Computed values

Within ωB97X-D3(BJ), the gas-phase abstraction ZrF4 + GeH3 → ZrF3 + GeH3F is found to have a q_Zr (Hirshfeld, product 1) of 0.85 e, a newly formed Ge–F bond distance in product 2 of 1.75 angstrom, a MBO of the newly formed Ge–F bond in product 2 of 0.92 and a partial atomic charge of germanium in the second product (Hirshfeld method) of 0.41 e.